DFT results

vdW-DF-cx gives SrVZnF$_{6}$ (space group P312) a theoretical band-gap energy of 0.60 eV. r²SCAN predicts that a thin (11$\bar{2}$0)-oriented layer of Rh$_{2}$CoAl (around 8 angstroms thick, outermost aluminum swapped out for nickel) has a theoretical band-gap energy of 0.00 eV. EV93 predicts that ScAl$_{2}$Si$_{2}$ (space group P$\bar{3}$m1) has a theoretical band-gap energy of 0.00 eV. HSE predicts that the CaPtGa$_{2}$ (001) surface (space group Cmcm) (film 10.4 angstroms in thickness) has a theoretical band-gap energy of 0.00 eV.